Relaxed structures from a DFT study of the gas-phase ligand exchange SnCl2 + GeH4 → SnHCl + GeH3Cl

They can include metastable forms and fragments. Learned potentials proposed many of the starting structures.

The products' complex (2 Cl, 1 Ge, 4 H and 1 Sn atoms, singlet), relaxed in ωB97X-D3(BJ):
8
pbc="F F F"
Sn 1.094 1.698 1.605
Cl -0.445 1.541 -0.721
Cl 2.275 -0.231 0.785
Ge -0.63 -0.646 -0.939
H -0.706 -1.204 0.473
H -1.949 -0.772 -1.71
H 0.568 -1.085 -1.769
H -0.207 0.699 2.276
